{"formula": "NiPt(BO₃)₂", "sg": "#148", "xc": "r²SCAN+U", "effective mass of electrons [mₑ]": 3.30}
{"formula": "BaAc2ZnO5", "sg": "I4/mcm", "xc": "r²SCAN", "effective mass of electrons [mₑ]": 0.83}
{"formula": "KBiHgF₆", "sg": "#163", "xc": "r²SCAN", "effective mass of electrons [mₑ]": 6.20}
{"formula": "Cs₂BeO₂", "sg": "#12", "xc": "r²SCAN", "effective mass of electrons [mₑ]": 0.44}